Calculated properties

Task: estimate the rMS-RPBEl result for MnNi₆Ga [P4/mmm, no. 123] (-1.6% uniaxial strain along [001]).
Answer: calculated electronic band gap 0.00 eV

Task: estimate the PBEsol result for Sr₄As₂ClBr [Imma, no. 74].
Answer: volume 30.6 A^3/atom

Q: What does r2SCAN give for TiCu2 [Cmcm]?
A: The average DOS within approximately ±0.2 eV of the Fermi level is 0.570 states/eV per atom, the spin polarization P close to the Fermi level is 4.17 % and the max. atomic spin moment ms is 0.728 μB.

Q: What does r2SCAN give for Ir₃Zn₄ [R3̄m, no. 166]?
A: The bulk modulus B0 is 181 GPa.

Task: estimate the MACE-MPA-0 (machine-learned potential) result for RhNiPt₂Al₄ [Imm2, no. 44] (-1.6% uniaxial strain along [010]) (remark: doubtful: it relaxed to a cell whose proportions differ from the given one's by over 8%).
Answer: strain energy Es 1.120 meV/atom and σ (uniaxial, tension positive) -1.854 GPa

Task: estimate the MACE-MPA-0 (machine-learned potential) result for SiO₂ [I4₁/amd, no. 141] (+1% uniaxial strain along [100]).
Answer: strain energy Es 0.733 meV/atom and σ (uniaxial, tension positive) 1.157 GPa

Task: estimate the MACE-MPA-0 (machine-learned potential) result for Mn₃Co₄Ga [I4/mmm, no. 139].
Answer: E_f -0.14 eV atom⁻¹

Task: estimate the r²SCAN-L result for YPd2Al [P63/mmc].
Answer: calculated electronic band gap 0.00 eV

Q: What does GW (G0W0@HSE06) give for β-NaN₃?
A: The calculated Eg^dir is 8.088 eV.

Task: estimate the PBEsol result for InP₃N₄ [Cm, no. 8].
Answer: average DOS within approximately ±0.2 eV of the Fermi level 0.234 states/eV per atom

Task: estimate the r²SCANh result for C₁₆H₈N₂ [P1̄, no. 2].
Answer: calculated Eg^dir 2.236 eV

Q: What does r2SCAN give for SrSbVO₅ [P1̄, no. 2] (-3% biaxial strain in the (100) plane)?
A: The hole effective mass (harmonic mean over directions) is 1.471 m0, the strain energy Es is 6.451 meV/atom and the mean in-plane stress (negative in compression) is -2.103 GPa.

Task: estimate the M06 result for orthorhombic Bi₂S₃ (-3% uniaxial strain along [001], other dimensions held).
Answer: calculated electronic band gap 2.72 eV
Experiment gives unstrained Bi2S3 (orthorhombic, Pnma) a band gap of 1.3 eV.

Q: What does PBEsol give for MnAu₅ [Pmmn, no. 59] (-1.2% biaxial strain in the (100) plane)?
A: The first-shell Mn bond distance (max.) is 2.911 Å and the lattice strain perpendicular to the (100) planes is 2.081 %.

Q: What does MACE-MPA-0 (machine-learned potential) give for Fe2Ni9Ge [P4/mmm]?
A: The arithmetic mean of the Voigt and Reuss shear moduli is 93.09 GPa, the Hill Young's modulus EH is 242.2 GPa, the c11 is 288.2 GPa, the c12 is 158.3 GPa, the c13 is 162.3 GPa and the c33 is 281.0 GPa.

Task: estimate the HSE12s result for HfAlNbN₃ [P3m1, no. 156].
Answer: calculated electronic band gap 0.00 eV